DFT results

Q: What does HSE06 (partly with r2SCAN force constants) + T-matrix and Boltzmann transport give for La substituting for C in 4H-carborundum (4H polytype, hexagonal (h) C site, charge -1, La relaxed off the site, no free-carrier scattering, 1e20 defects/cm³) (remark: the same calculation in r2SCAN missed its lab check on dopants that give free carriers; the defect's scattering is probably a little low; from a small supercell, whose images affect the defect strongly)?
A: The average defect scattering rate of 2 THz phonons from the force-constant difference alone is 0.40 ns⁻¹, the average defect scattering rate of 3 THz phonons from the force-constant difference alone is 2.5 ns⁻¹, the average defect scattering rate of 4 THz phonons from the force-constant difference alone is 10 ns⁻¹, the average defect scattering rate of 6 THz phonons from the force-constant difference alone is 110 ns⁻¹, the average defect scattering rate of 8 THz phonons from the force-constant difference alone is 250 ns⁻¹ and the average defect scattering rate of 12 THz phonons from the force-constant difference alone is 190 ns⁻¹.

Q: What does HSE06 (partly with r2SCAN force constants) + T-matrix and Boltzmann transport give for Cl substituting for O in beta-gallium sesquioxide (threefold (two octahedral Ga neighbors) O site, charge +1, no free-carrier scattering, 1e20 defects/cm³) (remark: the same calculation in r2SCAN missed its lab check on dopants that give free carriers; the defect's scattering is probably a little low; the longest shear waves are probably too slow)?
A: The average defect scattering rate of 1 THz phonons from the force-constant difference alone is 0.16 ns⁻¹.

Q: What does r2SCAN + T-matrix and Boltzmann transport give for S substituting for As in gallium monoarsenide (charge +1, no free-carrier scattering, 1e20 defects/cm³) (remark: this method missed its lab check on dopants that give free carriers; the defect's scattering is probably a little low)?
A: The average defect scattering rate of 0.5 THz phonons from the force-constant difference alone is 0.0020 ns⁻¹, the average defect scattering rate of 1 THz phonons from the force-constant difference alone is 0.042 ns⁻¹, the average defect scattering rate of 1.5 THz phonons from the force-constant difference alone is 0.48 ns⁻¹, the average defect scattering rate of 2 THz phonons from the force-constant difference alone is 3.7 ns⁻¹, the average defect scattering rate of 3 THz phonons from the force-constant difference alone is 6.6 ns⁻¹ and the average defect scattering rate of 4 THz phonons from the force-constant difference alone is 8.3 ns⁻¹.

Q: What does r2SCAN + T-matrix and Boltzmann transport give for Sb substituting for Al in corundum (aluminum(III) oxide) (charge -2, Sb relaxed off the site, no free-carrier scattering, 1e20 defects/cm³) (remark: this method missed its lab check on dopants that give free carriers; the defect's scattering is probably a little low; the change in the bonds probably reaches beyond the atoms calculated)?
A: The average defect scattering rate of 2 THz phonons from the force-constant difference alone is 2.4 ns⁻¹, the average defect scattering rate of 3 THz phonons from the force-constant difference alone is 13 ns⁻¹, the average defect scattering rate of 4 THz phonons from the force-constant difference alone is 49 ns⁻¹, the average defect scattering rate of 6 THz phonons from the force-constant difference alone is 360 ns⁻¹, the average defect scattering rate of 8 THz phonons from the force-constant difference alone is 260 ns⁻¹ and the average defect scattering rate of 12 THz phonons from the force-constant difference alone is 290 ns⁻¹.